First-principles data

When aluminum magnesium calcium oxynitride glass (Mg/(Al+Mg+Ca) = 0.23, Ca/(Al+Mg+Ca) = 0.16, N/(N+O) = 0.47) is calculated with r²SCAN (remark: a learned potential made the glass), the dielectric constant κ (static) is 10.5. We ran r2SCAN+rVV10 on Ta0.61Si0.39O2.3 glass (remark: a learned potential made the glass) and found that its mass density is 5.426 g/cc, its elastic modulus is 77.9 GPa, its average cation CN is 4.87, its mean nearest-neighbour bond distance is 1.834 Å and its formation energy is -2.99 eV/atom.